Computed values

1. pristine GaAs (110) facet, N atom (bonded to 2 C and Ta; one of 4 alike) of intact adsorbed Ta(NMe2)5, adsorbed at an areal density of 0.74/nm²: r2SCAN+rVV10 r(N-C) 1.45 Å, r(N-Ta) 2.02 Å, vertical position with respect to the top non-H surface atom prior to adsorption 3.1 Å
2. dehydrated amorphous SiO₂ surface exposing strained silicon atoms and bearing 1.4 free OH groups per square nanometer, N atom (bonded to 2 C and Sn; one of 2 alike) of intact adsorbed Sn(NMe2)4, adsorbed at an areal density of 0.69/nm²: r2SCAN+rVV10 (remark: one small patch, and a learned potential made the glass; the surface is metastable, as it has a lower form) r(N-C) 1.45 Å, r(N-Sn) 2.01 Å, vertical position with respect to the top non-H surface atom prior to adsorption 2.6 Å